First-principles data

Task: estimate the r2SCAN+rVV10 result for trigonal Rb3CaPb2Cl9 (#164).
Answer: formation energy per atom -2.02 eV atom⁻¹

Q: What does r²SCAN give for Ba4Ru3O10 (I4/mmm)?
A: The formation energy per atom is -2.14 eV atom⁻¹.